Calculated properties

| Compound | System | Method | Remark | Result |
|---|---|---|---|---|
| bare, unpassivated (-111) surface of the monoclinic polymorph of ZrO2 | Cl atom (bonded to Ta; Cl-Ta 2.31 Å; one of 2 alike) of intact adsorbed TaCl5, adsorption density 0.75 nm⁻² | r²SCAN ΔSCF on r²SCAN+rVV10 geometries | not checked against measurements | Cl 2p3/2 CLS relative to gas-phase TaCl5 (Cl bonded to Ta, averaged over 5 atoms) -1.91 eV; initial-state effect on the chlorine 2p3/2 binding-energy shift with respect to Cl bound to Ta in gas-phase TaCl5, an average over 5 such atoms -0.80 eV; final-state component of the Cl 2p3/2 core-level shift (CLS) vs. Cl bonded to Ta in gas-phase TaCl5, mean of 5 such atoms -1.11 eV |
| pristine surface of amorphous Al2O3 | Cl atom (bonded to Ti; Cl-Ti 2.23 Å) of intact adsorbed TiCl4, adsorption density 0.90 nm⁻² | HSE06 ΔSCF on r²SCAN+rVV10 geometries | not checked against measurements; one small patch, and a learned potential made the glass; at best metastable, as a reacted form is lower | Cl 2p3/2 core-level shift (CLS) from the line of Cl bound to Ti in gas-phase TiCl4 -1.84 eV |